DFT results

Formula  Space group  System  Theory  Remark  Effective elastic constant of the slowest sound wave at shear strain γ = 10.5% [GPa]  Effective elastic constant of the slowest sound wave at shear strain γ = 14% [GPa]  Effective elastic constant of the slowest sound wave at shear strain γ = 21% [GPa]  Effective elastic constant of the slowest sound wave at shear strain γ = 30.5% [GPa]
platinum dialuminide (PtAl2)  #225  fluorite type, confining pressure 8 GPa, shear on (001) toward [110], other stresses free to relax, stress and strain taken from the pressurized cell  r²SCAN  past the first instability in r2SCAN  -2.7  -8.4  -29.8  -25.2